PET-OMat-S (machine-learned potential) predicts that the point defect Liᵢ[0] in Si₂CGe [P4̄m2, tetragonal] (32-atom cell, μi = μi(pure element)) has a defect formation enthalpy ΔHf of 0.45 eV. PBE predicts that the (11-20) surface of HfTiTaN3 [P3m1] (7.7 Å film) has a density of electronic states g(E) within roughly 0.2 eV on either side of the Fermi level of 0.496 states/eV per atom. revPBE gives the point defect Zr_Ti (site 2 of 2) in Ti₂NbVO₈ [P1, triclinic] (1 out of 6) a max. atomic spin moment ms of 1.532 μB. PBE predicts that a (112̄0)-oriented surface of CoFe [R3̄m, rhombohedral] (5.1 Å thin film) has a surface energy γ of 2.32 J/m2. PBE gives ordered Sc₀.₅Al₀.₅N [C2/m, monoclinic] an average high-frequency dielectric constant of 8.085 and an isotropically averaged refractive index n(λ → ∞) of 2.843. r²SCAN gives In6PSb5 [P-3m1] a lattice constant a of 4.188 Å and a length of lattice vector c of 21.30 Å. PBE gives the point defect As_S in a sheet of TiSSe (doped with 8.33% arsenic) a vertical distance between the top and bottom atoms of 3.181 Å, an average of the 3 shortest interatomic distances from the doping site of 2.517 Å and a relative change in area per atom of -0.109 %. HSEsol gives the point defect Sb_Zn in CdZnSeTe [R3m, rhombohedral] (1 out of 7) (remark: doubtful) a computed largest spacing between adjacent energy levels near the Fermi level of 1.084 eV and a net μ_spin per cell of 1 μB.